Computed values

When a pair made of substitutional Si on the Ga site and the Zn vacancy (Si(Ga)–V(Zn)) in GaInO4Zn [P2/m, #10] (Ga and Zn ordered in rows, charge 0, spin 1/2, about C1 symmetry, nucleus: O with 3 In at 2.09 to 2.10 Å, 3.07 Å from the atom with the most spin) is calculated with HSE06 (remark: this charge is never the stable one), the atomic p spin population ρp (PAW sphere) is 0.027 electrons.

We ran r²SCAN+rVV10//rev-vdW-DF2 on the reaction SiCH3* → CH3* + Si* on Al-terminated θ-CuAl2(001) (remark: the same calculation in rev-vdW-DF2 missed its lab check) and found that its forward activation barrier from the adsorbed reactant is 0.84 eV.

When the reaction Ru(dmbd)* + O* → Ru* + CH3C(CH2)C(CH2)(CH3)O* on Ru(10-11) (dmbd: 2,3-dimethylbutadiene) is calculated with r²SCAN+rVV10//rev-vdW-DF2 (remark: the same calculation in rev-vdW-DF2 missed its lab check; the saddle is only one stage's, and another may be higher; DFT didn't follow the whole path), the activation energy Ea (reference: reactants adsorbed separately) is 2.77 eV.

When a free-standing 0.42 nm thick (110) film of Pt [Fm-3m, #225] (3-atomic-layer-thick film) is calculated with RPBE on rescaled PBEsol geometries (remark: this method missed its lab check on elements' work functions), the WF is 4.98 eV.

We ran DD-PBE0 on HSE06 geometries on substitutional Cu on the Ti site (Cu(Ti)) in anatase O2Ti (charge state +1, S = 2, approximately Cs symmetry) (remark: a lower, rearranged state exists) and found that its net unpaired spin on all copper atoms combined is 1.04 electrons, its net unpaired spin on all oxygen atoms combined is 3.02 electrons and its net unpaired spin on all titanium atoms combined is -0.06 electrons.

When interstitial Cl in amorphous In2O3 (at a site where it rests at charge -1 as a chloride ion, with Cl bonded to In at 2.56 Å, In at 2.97 Å, Fermi level at the conduction band minimum, against ½Cl2) is calculated with HSE06 (relaxed in HSE06) (remark: a learned potential made the glass; not checked against measurements; one site in one model), the energy of formation for charge state -1 is -0.34 eV.

We ran CCSD(T)//ωB97X-D3(BJ) on gaseous CHClI2 (name: chlorodiiodomethane) (remark: not checked against measurements) and found that its adiabatic IP (cation undergoes rearrangement) is 9.20 eV, its vertical EA is 0.58 eV and its adiabatic electron affinity (anion is a weakly bound complex of fragments) is 1.50 eV.

When substitutional B on the Si site (B(Si)) in B20 RuSi (μi = μi(pure element) for every species) is calculated with HSE06 (remark: an unsure finite-size correction; not checked against measurements), the defect formation energy at mid-gap is 1.94 eV, the energetically most favorable charge state, Fermi level halfway between VBM and CBM is -1 e and the defect formation energy of the -1 charge state for EF at the valence band edge is 2.31 eV.

When the reaction H2S(g) → SH* + H* (dissociative adsorption; SH goes to the In atom and H to the P atom) at two top atoms that surface each other across a trough (bare In and bare P) on bare InP (110) surface (1.47 nm² surface cell) is calculated with r²SCAN+rVV10, the TS bond length of the new S-In bond is 2.61 Å, the TS bond length of the new H-P bond is 1.70 Å, the TS bond length of the scissile S-H bond is 1.72 Å and the transition-state ν_imag (lower bound) is 570 cm^-1.

We ran harmonic transition-state theory on optB88-vdW//rev-vdW-DF2 on the reaction cyclo[CH2CH2CH2CH2CH2CH2]* → cyclo[CH2CH2CH2CH2CH2CH]* + H* on Rh(211) (remark: the same calculation in rev-vdW-DF2 missed its lab check on barriers) and found that its lg(k_fwd/s⁻¹) at 200 °C is 7.8, its lg(k_fwd/s⁻¹) at 300 °C is 8.7, its lg(k_fwd/s⁻¹) at 400 °C is 9.2, its log₁₀(k_−1/s⁻¹), reverse step, per site with θ = 1 for each reacting adsorbate, T = 300 °C is 7.2 and its common logarithm of the reaction probability per molecule striking the surface from the gas at 300 °C is 0.0.

We ran r²SCAN ΔSCF on r²SCAN+rVV10 geometries on a C atom (in C10H9Ru; bonded to H, 2 C and Ru; one of 9 alike) of reacted RuCp2 (split into C10H9Ru (on Co) and H (on Co)) on pristine cobalt (0001) substrate (adsorbate coverage of 1.19 per nm²) (remark: its lab check passed, but had no case like this; other products may be lower; the hole is probably overscreened in this small cell; a charge-transfer final state, so the main line may lie higher) and found that its C 1s binding energy (referenced to the Fermi level, calibrated to one measured line) is 285.07 eV.

We ran B3LYP-D4/C-PCM on the second intermediate in the aqueous cleavage of the Ge-O bond of Ge(OH)3-OSiH3 (a cluster model of SiGe's oxide) by H2SO4 (3 further explicit waters, etchant at 1 mol/L, its parts already together, associative path; at this point: adduct) and found that its Ge–O_LG distance (LG: leaving group) is 1.996 Å.